DFT results

L12 PdCu3 (space group Pm-3m, cubic) by optB88-vdW → lowest zone-centre optic mode frequency (negative when imaginary) 140.3 cm-1
trigonal BaLa3Al8 (space group P3m1, trigonal) by PET-MAD-S 1.6 (machine-learned potential) → lowest zone-centre optic mode frequency (negative when imaginary) 71.98 cm-1